Calculated properties

Q: What does r2SCAN+rVV10 give for HCl adsorbed on β-Si3N4(0001) with 6.0 NH2 and 6.0 NH per nm² (coverage 0.67 per nm², intact) (remark: not checked against measurements; at best metastable, as a reacted form is lower in r2SCAN+rVV10)?
A: The adsorbate binding energy Eb (more negative = stronger binding) is -0.14 eV.

Q: What does r2SCAN+SOC + Boltzmann transport give for Cu2Sb (P4/nmm) (remark: the same calculation in r2SCAN missed its lab check)?
A: The electron mean free path λ along a at 295 K, from the ρλ product and the phonon-limited resistivity is 12.1 nm, the electron mean free path λ along c at 295 K, from the ρλ product and the phonon-limited resistivity is 12.5 nm, the electron mean free path along [100], weighted by contribution to the current, at 295 K is 12.6 nm and the current-weighted electron MFP along c at 295 K is 12.9 nm.

Q: What does PBE0-D3(BJ) give for gaseous Mo(OMe)4 (remark: a ground state's spin is unsure)?
A: The dipole moment of the molecule, μ is 0.01 D, the highest occupied molecular orbital (HOMO) energy is -4.92 eV, the computed HOMO–LUMO gap is 3.75 eV, the vibrational zero-point energy is 439.2 kJ/mol, the standard molar entropy at 298 K is 499 J/(mol K) and the calculated harmonic wavenumber of the strongest IR absorption band is 1139 cm^-1.

Q: What does LAK on r2SCAN geometries give for an O atom (bonded to 2 In and 1 Ga; 3.41 Å from the defect) at interstitial H (charge -1; as a hydroxyl; nearest metals Zn at 2.3 Å, In at 2.6 Å, In at 2.7 Å, In at 3.0 Å and In at 3.0 Å) in amorphous multicomponent oxide with In, Ga and Zn cations in a mole ratio of 2:1:1 (remark: such values missed their lab check; a learned potential made the glass; it may ionize in a larger cell; metals trap two of the electrons, and in HSE06 such forms are almost never as stable as charge +1)?
A: The ¹⁷O NMR quadrupolar coupling parameter C_Q is 4.88 MHz.

Task: estimate the LAK on r2SCAN geometries result for an H atom (neighbours Ga at 1.65 Å (which has 3 O), Zn at 1.74 Å (3 O); nearest O at 2.40 and 2.59 Å) at an O vacancy holding one H (charge +1; as H on metal; the missing O was bonded to 1 Ga and 2 Zn; nearest metals Ga at 1.9 Å, Zn at 2.1 Å, Zn at 2.2 Å, Zn at 3.0 Å and Ga at 3.0 Å) in amorphous InGaZnO4 of low density (5.24 g/cm³) (remark: such values missed their lab check, which had only other elements; a learned potential made the glass; includes a lasting rearrangement of the glass).
Answer: C_Q(²H) 0.088 MHz and quadrupole asymmetry parameter η 0.11

Task: estimate the HSE06 + transition-state theory with r2SCAN prefactors result for hydrogen interstitial (H_i) in a-In-Ga-Zn-O with In:Ga:Zn = 1:1:4 (averaged across samples) (remark: a learned potential made the glass; the activation energy is too high, to judge by measurements).
Answer: log10 of the defect diffusion coefficient in cm²/s at 100 °C, with the Fermi level at the CBM and trapping at charge -1 -17.0, log10 of the defect diffusion coefficient in cm²/s at 200 °C, with the Fermi level at the CBM and trapping at charge -1 -13.6, log10 of the defect diffusion coefficient in cm²/s at 300 °C, with the Fermi level at the CBM and trapping at charge -1 -11.4 and log10 of the defect diffusion coefficient in cm²/s at 400 °C, with the Fermi level at the CBM and trapping at charge -1 -9.9

Q: What does HISS give for STHs (O-O peroxide defect, q = +2) in a-In-Ga-O (In/Ga = 1/1) (on atoms at most a few Å from an O site at the VB maximum, starting In–O bond distances 2.04/2.10/2.11 Å) (remark: a learned potential made the glass; not checked against measurements, and a related check on crystals missed; one site in one model)?
A: The Ec − ε(0/2+) is 2.15 eV and the ε(0/2+) − Ev is 1.36 eV.

Q: What does HSE06 + one-dimensional multiphonon theory give for a H–vacancy defect pair (H_{i}–Va_{O}) in wurtzite zinc oxide (P63mc) (net magnetization 1 μB (q = +2), 0 μB (q = +1), metastable geometry for q = +1) (remark: one charge is never the lowest (negative U); the pair isn't bound at some charges; other routes probably dominate; such values missed their lab check badly, and real capture can be far faster)?
A: The direct non-radiative multiphonon capture cross-section for holes at 300 K, defect initially in charge state +1 is 2.4e-20 cm², the direct non-radiative multiphonon capture cross-section for holes at 150 K, defect initially in charge state +1 is 3.5e-21 cm², the direct non-radiative multiphonon capture cross-section for holes at 450 K, defect initially in charge state +1 is 5.4e-20 cm², the direct multiphonon hole capture coefficient at 300 K for the defect in charge state +1 is 2.1e-13 cm³/s and the activation energy of the hole capture cross section near 300 K for charge state +1 is 0.06 eV.

Q: What does PBEsol give for the band of the rock of CH3 bonded to Si (mixed with the wag of SiH2 bonded to C and Si; 2 modes per cell) at the reacting site after the step SiH3CH3(g) → SiH2CH3* + H* (at the two atoms of one dimer (bare Si and bare Si)) on bare Si(001) slab with the (2×1) reconstruction (2.4 nm² surface cell) (remark: not checked against measurements; the product may have lower forms)?
A: The surface-normal component of the infrared intensity per cell is 97 km/mol.

Task: estimate the r2SCAN result for titanium at the Σ13 (31-40)[0001] symmetric tilt boundary of hexagonal close-packed Ru (substitutional at a Ru site 0.6 Å from the GB plane, one solute per 0.83 nm²) (remark: this method missed its lab check).
Answer: dopant or impurity segregation energy, bulk Ru substitutional site as zero (negative if trapped) -0.27 eV

Task: estimate the r2SCAN + T-matrix and Boltzmann transport result for Ta on Si's site in zinc-blende GeSi (F-43m) (ordered model, charge +1, Ta relaxed off the site, like an interstitial beside a vacancy, no free-carrier scattering) (remark: this method missed its lab check on dopants that give free carriers; the real, disordered material conducts heat much less well).
Answer: defect concentration giving ΔκL/κL,0 = −10% at 300 K 8.8e+17 per cm³ and defect concentration giving ΔκL/κL,0 = −50% at 300 K 1.4e+19 per cm³

Task: estimate the ωB97M-V//ωB97X-D3(BJ) result for the gas-phase dissociative electron attachment e⁻ + ZnCl2(PMe3) → ZnCl(PMe3) + Cl⁻ (remark: not checked against measurements).
Answer: thermochemical reaction threshold ΔE(0 K) 1.10 eV

Q: What does binary-encounter-Bethe (BEB) theory on Hartree-Fock orbitals with an ωB97M-V threshold give for gaseous MnBr3 (name: manganese tribromide) (remark: not checked against measurements; its ionization threshold is unsure; Hartree-Fock's electronic state may differ from DFT's)?
A: The total electron-impact ionization cross section Q_ion(12 eV) is 0.647 Å², the total electron-impact ionization cross section Q_ion(15 eV) is 2.87 Å², the total electron-impact ionization cross section Q_ion(20 eV) is 6.39 Å², the total electron-impact ionization cross section Q_ion(30 eV) is 10.7 Å², the total electron-impact ionization cross section Q_ion(50 eV) is 13.8 Å² and the total electron-impact ionization cross section Q_ion(70 eV) is 14.1 Å².

Task: estimate the r2SCAN-D4//ωB97X-D3(BJ) result for the gas-phase dissociative electron attachment e⁻ + GeH3(NCO) → GeH3⁻ + NCO (remark: not checked against measurements).
Answer: thermochemical reaction threshold ΔE(0 K) 2.41 eV

Task: estimate the HSE06 result for polar orthorhombic HfO2 (space group Pca2_1) with 6.25% of the cations replaced by Ta and 3.12% of the anions replaced by N (unstressed, disorder represented by a single Hf30Ta2O62N2 quasirandom cell).
Answer: one third of the trace of the static dielectric tensor at fixed strain 21.8, εaa(0) at fixed strain, a being the long axis 18.8, low-frequency dielectric constant along [010], clamped cell 23.4 and clamped static relative permittivity along the polar axis c 23.1

Task: estimate the transition-state theory on HSE06-D3(BJ)//r2SCAN+rVV10 result for the reaction O-H* + Hf(NMe2)4 → O-Hf(NMe2)3* + HNMe2 (Hf(NMe2)4 = tetrakis(dimethylamido)hafnium) on methylated amorphous SiO2 (a model of SiOCH), with 2.8 Si-CH3 and 1.4 OH per nm² (1.45 nm² cell, gas at 10 Pa) (remark: r2SCAN+rVV10 missed its lab check on sticking probabilities; an upper limit; no saddle was found; one patch of a glass that a learned potential made; the slab may have a lower form).
Answer: common logarithm of the net per-site reaction rate in s⁻¹ at 150 °C, competition from other reactions ignored 4.1, common logarithm of the net per-site reaction rate in s⁻¹ at 250 °C, competition from other reactions ignored 4.1, common logarithm of the net per-site reaction rate in s⁻¹ at 350 °C, competition from other reactions ignored 4.0 and common logarithm of the net per-site reaction rate in s⁻¹ at 450 °C, competition from other reactions ignored 4.0